Crystal	Space group	Functional	Remark	E_mix (ref. Cs₂ZnSnTe₄ and Cs₂ZnSnSe₄, both I4̄2m) [meV/atom]
Cs₂ZnSnTeSe₃	Cm, #8	WC	doubtful: it includes the strain energy of another functional's geometry	7.390